Calculated properties

When a free-standing α-Ga₂O₃(112̄0) thin film (corundum, R3̄c, 4 cation layers) (indices based on a 5.0 × 5.0 × 13.4 Å unit cell, bare surfaces) is calculated with r²SCAN+rVV10 (remark: not checked against measurements), the mean bond length in cation layer 1 (counted from the surface, mean of both faces) is 1.930 Å and the mean bond length in cation layer 2 (counted from the surface, mean of both faces) is 1.966 Å.

When a free-standing (112) film of 8 cation layers cut from tetragonal (P42/nmc) HfO2 (indexed on a 3.6 × 3.6 × 5.2 Å cell, with 3 HCl taken up on each face per 36 Å² cell) is calculated with r²SCAN+rVV10 (remark: not checked against measurements; it may have no barrier to the lower form; sensitive to the arrangement of H; only metastable), the mean bond length in cation layer 1 (counted from the face with the higher vacuum level) is 2.241 Å, the mean bond length in cation layer 2 (counted from the face with the higher vacuum level) is 2.120 Å, the mean bond length in cation layer 3 (counted from the face with the higher vacuum level) is 2.182 Å, the mean bond length in cation layer 4 (counted from the face with the higher vacuum level) is 2.120 Å, the mean bond length in cation layer 5 (counted from the face with the higher vacuum level) is 2.154 Å and the mean bond length in cation layer 6 (counted from the face with the higher vacuum level) is 2.104 Å.